CsRbSr2P2 (P4mm) by DFT (r2SCAN) -> mean electron effective mass 0.29 m_e
Rb2AuBr (No. 166) by DFT (PBEsol) -> mean electron effective mass 0.38 m_e
Rb2CaF4 (No. 139) by DFT (LDA) -> mean electron effective mass 0.51 m_e
ordered CsNa1.5Li0.5P (No. 6) by SG4 -> mean electron effective mass 0.15 m_e